First-principles data

Calculations on tetragonal WPd<sub>8</sub> in I4/mmm, No. 139 with DFT-PBEsol yield an elastic stiffness coefficient c<sub>33</sub> of 292.0 GPa, an elastic stiffness coefficient c<sub>44</sub> of 113.8 GPa, a Poisson's ratio ν<sub>H</sub> in the Hill approximation of 0.336, a longitudinal acoustic velocity (polycrystalline average) of 5.029 km/s, a polycrystalline transverse sound velocity of 2.497 km/s and a Θ<sub>D</sub> (elastic) of 341.9 K.